Simulation summary

Formula  System  Functional  Remark  Ground-state O partial charge from intrinsic atomic orbitals [e]
amorphous SiO₂ with a monoclinic HfO₂(001) overlayer  O atom (bonded to 1 Si at 1.71 Å and 2 Hf at 2.10 to 2.12 Å; 2.1 Å from the defect's centre; 0.5 Å into the monoclinic HfO2 from the interface) at an O vacancy (charge +2; 2.6 Å into the monoclinic HfO2 from the interface) in a stack  DFT-HSE06  one small model of the interface  -0.84